Within r²SCAN+rVV10, the (11-20) facet of trigonal CrMgRbBr<sub>6</sub> [P312, No. 149] (film thickness 10.0 Å) (remark: doubtful: it includes the strain energy of another functional's geometry) is found to have a surface energy of 0.32 J/m².
Within r²SCAN, the (100) facet of orthorhombic ordered BaSe<sub>0.8</sub>Te<sub>0.2</sub> [Immm, No. 71] (film thickness 7.0 Å) is found to have a surface energy of 0.70 J/m².
The (110) facet of tetragonal RuCr<sub>3</sub> [P4/mmm, No. 123] (film thickness 8.0 Å) was studied in SevenNet-l3i5 (machine-learned potential), where its surface energy equals 2.76 J/m².
The (001) facet of monoclinic BiMnCuSe<sub>3</sub> [P2<sub>1</sub>/m, No. 11] (film thickness 16.5 Å) was studied in GGA-PBEsol (remark: not the ground state), where its surface energy equals 0.41 J/m².